Computed values

At the DFT-HSE06 level, an O vacancy near the interface of monoclinic HfO₂(001) on amorphous SiO₂ (site 0.8 Å inside monoclinic HfO₂, counted from interface 2, coordinated to 2 Hf) (remark: one site in one model; a lower state of another sort isn't counted; this method missed its lab check) shows a CTL (+2/+1) relative to the m-HfO₂ VBM of 3.65 eV, a depth of the +2/+1 charge transition level (CTL) below the CB edge of monoclinic HfO₂ of 2.03 eV, a defect level (+2/+1) above EV of a-SiO₂ of 4.26 eV and an EC − Et (+2/+1, a-SiO₂) of 3.21 eV.